Formula & Case & Functional & Remark & Result \\
\hline
regular Ge-O bond near the GeO₂/Ge(001) interface & 1.4 Å into the amorphous GeO2 from interface 1, total charge 0, reaction: Ge-O + H2 → Ge-H + H-O & RPBE & one path at one site in one model; may include a change elsewhere in the stack; not checked against measurements & energy of the initial state relative to the neutral site alone and H2 in the gas 0.38 eV; energy of the transition state relative to the neutral site alone and H2 in the gas 1.95 eV; energy of the final state relative to the neutral site alone and H2 in the gas 0.09 eV \\
ordinary Ga–O bond near the interface between the Al₂O₃ film and the In₀.₅Ga₀.₅As(110) surface & 0.0 Å into the amorphous Al2O3 from interface 1, the upper (110) face of In0.5Ga0.5As against Al2O3, total charge 0, reaction: Ga-O + H2 → Ga-H + H-O & r2SCAN+rVV10 & one path at one site in one model; not checked against measurements & energy of the initial state relative to the neutral site alone and H2 in the gas 0.20 eV; energy of the transition state relative to the neutral site alone and H2 in the gas 0.81 eV; energy of the final state relative to the neutral site alone and H2 in the gas 0.54 eV \\
intact Al-O bond near the Al₂O₃/4H-SiC interface on the (0001) face & 1.3 Å into the amorphous Al2O3 from interface 1, the Si face, (0001), of 4H-SiC against Al2O3, total charge 0, reaction: Al-O + H2 → Al-H + H-O & HSE & one path at one site in one model; the bonds that change differ from those named; not checked against measurements & energy of the initial state relative to the neutral site alone and H2 in the gas 0.63 eV; energy of the transition state relative to the neutral site alone and H2 in the gas 1.87 eV; energy of the final state relative to the neutral site alone and H2 in the gas 1.45 eV \\
O vacancy near the amorphous HfO₂/amorphous SiO₂ interface (model 2) & 0.3 Å into the amorphous HfO2 from interface 1, total charge 0, reaction: the O vacancy + H2 → 2 H on its cations & RPBE & one path at one site in one model; the H2 is bound to the site; may include a change elsewhere in the stack; the start was held apart, and is no minimum; not checked against measurements & energy of the initial state relative to the neutral site alone and H2 in the gas 1.24 eV \\
regular Si-O bonding site near the all-amorphous interface of Y₂O₃ on SiO₂ & 0.7 Å into the amorphous SiO2 from interface 1, total charge 0, reaction: Si-O + H2 → Si-H + H-O & r²SCAN & one path at one site in one model; may include a change elsewhere in the stack; not checked against measurements & energy of the initial state relative to the neutral site alone and H2 in the gas 0.38 eV; energy of the transition state relative to the neutral site alone and H2 in the gas 1.70 eV; energy of the final state relative to the neutral site alone and H2 in the gas 0.31 eV \\